Calculated properties

monoclinic Ba₂Cu₂Cd₂Te₅ (C2/m, No. 12) | AM05 (remark: doubtful: it includes the strain energy of another functional's geometry) | formation energy -0.75 eV/atom
monoclinic MoTlOCl₄ (C2, No. 5) | r2SCAN+rVV10 | formation energy -1.43 eV/atom
hexagonal CaMgPH (P6₃mc, No. 186) | RPA@r2SCAN | formation energy -0.91 eV/atom
monoclinic La₂Co₂PbGe₃Si₂ (Cm, No. 8) | LDA (remark: doubtful: it includes the strain energy of another functional's geometry) | formation energy -0.51 eV/atom
tetragonal LaIr₂Al₂ (I4/mmm, No. 139) | rev-vdW-DF2 | formation energy -0.77 eV/atom
tetragonal ScMn₂Al₅ (I4/mmm, No. 139) | r²SCAN | formation energy -0.40 eV/atom
Ca2In6SiGe (Amm2) | GGA-PBEsol | formation energy -0.14 eV/atom
trigonal InGa₃Tl₄Se₈ (P3m1, No. 156) | r2SCAN+D4 (remark: doubtful: it includes the strain energy of another functional's geometry) | formation energy -0.42 eV/atom
tetragonal Pb₂ZrTiO₆ (P4mm, No. 99) | GGA-PBEsol | formation energy -2.48 eV/atom
Na7Ag5Sb4O16 (P2) | SevenNet-l3i5 (machine-learned potential) | formation energy -1.26 eV/atom
monoclinic Re₃WTe₂S₂Se₄ (Pm, No. 6) | revTPSS (remark: doubtful: it includes the strain energy of another functional's geometry) | formation energy -0.19 eV/atom
tetragonal Ag₂AuAl (P4/mmm, No. 123) | RPA@r2SCAN | formation energy -0.04 eV/atom
monoclinic La₃B₂C₂O₂ (C2/m, No. 12) | LDA (remark: doubtful: it includes the strain energy of another functional's geometry) | formation energy -1.45 eV/atom
tetragonal Cu₄MnTe₄ (I-42m, No. 121) | GGA-PBEsol | formation energy -0.04 eV/atom
CdF₂, freestanding sheet | LDA | formation energy -2.10 eV/atom
hexagonal TaCo₃ (P6₃/mmc, No. 194) | HSE | formation energy 0.26 eV/atom
MgPd4Au4 (I4/mmm) | PET-OMat-S (machine-learned potential) | formation energy -0.31 eV/atom
rhombohedral V₂Nb₂Ge₃ (R-3m, No. 166) | GGA-PBEsol | formation energy 0.01 eV/atom
cubic Mo₂RuNiSi₂ (F-43m, No. 216) | PET-OMat-S (machine-learned potential) | formation energy -0.10 eV/atom
orthorhombic antiperovskite Ca₃SiO (Pnma, No. 62) | r2SCAN+rVV10 (remark: doubtful: it includes the strain energy of another functional's geometry) | formation energy -1.67 eV/atom
CsMg4SbP2 (P4/mmm) | r2SCAN+D3(BJ) (remark: doubtful: it includes the strain energy of another functional's geometry) | formation energy -0.72 eV/atom
rhombohedral Mo₂ZnC (R-3m, No. 166) | PET-OMAD-S (machine-learned potential) | formation energy -0.04 eV/atom
Ru4Pt3 (Imm2) | PET-OMat-S (machine-learned potential) | formation energy 0.03 eV/atom
monoclinic HfZrS₂Se₂ (Cm, No. 8) | r2SCAN+rVV10 | formation energy -1.72 eV/atom
orthorhombic WSiO₄ (Pmm2, No. 25), Pmm2 ordering, 40% unlike pairs | GGA-PBEsol | formation energy -2.24 eV/atom
tetragonal PICl₆ (P-42₁m, No. 113) | LDA (remark: doubtful: it includes the strain energy of another functional's geometry) | formation energy -0.74 eV/atom
trigonal Rb₂NaMnH₆ (P-3m1, No. 164) | GGA-PBEsol | formation energy -0.15 eV/atom
monoclinic Zr₂MoSi₂ (C2/m, No. 12) | MACE-MPA-0 (machine-learned potential) | formation energy -0.70 eV/atom
In2Ga3P4Sb (R3m) | PET-OMat-S (machine-learned potential) | formation energy -0.24 eV/atom
trigonal Ga₂Sb₄N₃P₃ (P3m1, No. 156) | r²SCAN | formation energy 0.26 eV/atom
C27H20OS2 (P-1) | r2SCAN+D3(BJ) | formation energy -0.05 eV/atom
WSi2 (Cmcm) | PET-OMat-S (machine-learned potential) | formation energy -0.09 eV/atom; vs experiment: WSi2 (I4/mmm): formation enthalpy = -22.168 kcal/mol (298 K)